Simulation summary

Task: estimate the LC-ωPBE-D3(BJ)/SMD//B3LYP-D4 result for the aqueous cleavage of the Si-N bond of Si(NH2)3-NH2 (a cluster model of silicon nitride) by water (helped by NH4⁺) (3 further explicit waters, etchant at 1 mol/L, an alternative to the lowest path found, associative path) (remark: this method missed its lab check; ωB97M-V's Si-N barriers are far below those from measured etch rates).
Answer: Gibbs energy of activation at 25 °C taken as the largest increase from the reactants or any preceding minimum 45.5 kJ/mol

Q: What does BEEF-vdW on rescaled rev-vdW-DF2 geometries give for H/Rh(110) (1.6 H atoms/nm², most stable site) (remark: the same calculation in rev-vdW-DF2 missed its lab check on pure metals)?
A: The H binding energy on the surface relative to half a gas-phase H₂ molecule (negative if exothermic) is -0.22 eV.

Task: estimate the B2GP-PLYP-D3(BJ)//ωB97X-D3(BJ) result for gaseous Ru(C6H6)(C4H6) (name: (benzene)(butadiene)ruthenium) (remark: not checked against measurements; the ion is at best metastable).
Answer: AEA -0.74 eV and vertical detachment energy (VDE) of the anion 0.08 eV

Task: estimate the HSE result for interstitial Co in baddeleyite-type hafnium dioxide (in the lowest form on its migration path) (remark: a rival form or path lies close; not checked against measurements).
Answer: defect relaxation volume for q = 0 5.8 Å3

Task: estimate the r2SCAN on HSE06 geometries result for an O vacancy complexed with a Si atom occupying an Al lattice site in alpha-aluminium oxide in R-3c (charge -2, spin 1/2, about C1 symmetry, nucleus: O with 4 Al at 1.87 to 1.94 Å, 3.36 Å from the atom with the most spin) (remark: in a test radical the isotropic part was over 25% off the all-electron value).
Answer: ¹⁷O Fermi contact term -18.1 MHz and ¹⁷O axial hyperfine parameter b with A∥ = a + 2b -2.30 MHz

Task: estimate the RPBE//rev-vdW-DF2 result for the reaction of adsorbed Mo(NH₃)Cl₂ to form adsorbed Mo(HCl)(NH₂)Cl at the molybdenum/nitrogen-terminated (001) face of beta-phase Mo₂N (remark: this method puts whole depositions too far uphill).
Answer: reaction energy with each species adsorbed separately 1.35 eV

Task: estimate the DFT-LDA result for polar orthorhombic (Pca21) Hf0.5Zr0.5O2 with Al on 12.5% of the cation sites, Si on 6.25% of the cation sites and compensating vacancies on 3.12% of the O sites (stress-free, one quasi-random Hf13Zr13Al4Si2O62 cell) (remark: not checked against measurements; the polar phase is strongly distorted).
Answer: cell length a 5.153 Å, b-axis lattice constant 4.935 Å and unit-cell parameter c 4.972 Å

Task: estimate the harmonic transition-state theory on rev-vdW-DF2 result for the elementary step SiH₄(ads) + Cl(ads) → SiH₃(ads) + HCl(ads) on CsCl-type RuSi(110) with Ru/Si termination (remark: this method missed its lab check on barriers; no saddle was found on the path).
Answer: log₁₀(k_1/s⁻¹), forward step, per site with θ = 1 for each adsorbed reactant, T = 200 °C 6.0, log₁₀(k_1/s⁻¹), forward step, per site with θ = 1 for each adsorbed reactant, T = 300 °C 7.5, log₁₀(k_1/s⁻¹), forward step, per site with θ = 1 for each adsorbed reactant, T = 400 °C 8.6 and log10 of the backward rate constant in site⁻¹ s⁻¹ at 300 °C and unit coverages 13.1

Task: estimate the RPBE//r2SCAN+rVV10 result for the etch step *Re + *Cl → ReCl(g) (the Re is an adatom, and takes Cl from the terrace) on Re(0001) with 1.0 Cl per nm² on its terrace (1.05 nm² cell) (remark: not checked against measurements).
Answer: kinetic barrier 0.57 eV and reverse activation energy from the adsorbed products 1.20 eV

Q: What does HSE06-D3(BJ)//r2SCAN+rVV10 give for the reaction O-H* + Ru(EtCp)(dmpd) → O-Ru(EtCp)* + Hdmpd (Ru(EtCp)(dmpd) = (2,4-dimethylpentadienyl)(ethylcyclopentadienyl)ruthenium) at a full inhibitor layer of bis(dimethylamino)dimethylsilane (bound by SiMe2(NMe2)2 + H* → SiC4H12N* + C2H7N; 2.1 per nm²), less one molecule per cell, on amorphous SiO2 with 4.1 OH per nm² (1.45 nm² cell) (remark: not checked against measurements; one patch of a glass that a learned potential made; the reference layer relaxed to a lower form; the slab has a lower form)?
A: The ΔE_r for forming the adsorbed products from the non-interacting reactants is 0.12 eV and the reaction energy between isolated reactants and isolated products is 1.07 eV.

Task: estimate the r2SCAN + transition-state theory with r2SCAN vibrations result for VSi2 in P6222 (0.2 at.% excess V) (remark: this method missed its lab check on diffusion in compounds; leaves out a mechanism that could be faster; a lower path may exist).
Answer: E_a(Si, ∥ c, 300 °C) for net transport, non-tracer 2.28 eV, log₁₀(D_c / cm² s⁻¹) for net Si transport at 100 °C (non-tracer) -33.0, log₁₀(D_c / cm² s⁻¹) for net Si transport at 300 °C (non-tracer) -22.3, log₁₀(D_c / cm² s⁻¹) for net Si transport at 400 °C (non-tracer) -19.3, D_0 of Si for net transport (not tracer), ∥ c 0.006 cm²/s and ΔV* for Si diffusion ∥ c (net transport, not tracer) 0.89 atomic volumes

Task: estimate the transition-state theory with Eckart tunneling on r2SCAN-D4//ωB97X-D3(BJ) result for the gas-phase oxidative addition Ir(MeCp) + CH3OH → IrH(CH3O)(MeCp) (remark: the same calculation in ωB97M-V missed its lab check on rates; needs a change of spin, so may be far slower; overstated, as the saddle lies below the reactants; may be far slower at low pressure; strong spin-orbit coupling is left out).
Answer: log₁₀ k_∞ at 100 °C (singlet PES, k_∞ in cm³ molec⁻¹ s⁻¹) -9.4, log₁₀ k_∞ at 200 °C (singlet PES, k_∞ in cm³ molec⁻¹ s⁻¹) -9.3, log₁₀ k_∞ at 300 °C (singlet PES, k_∞ in cm³ molec⁻¹ s⁻¹) -9.3 and log₁₀ k_∞ at 400 °C (singlet PES, k_∞ in cm³ molec⁻¹ s⁻¹) -9.4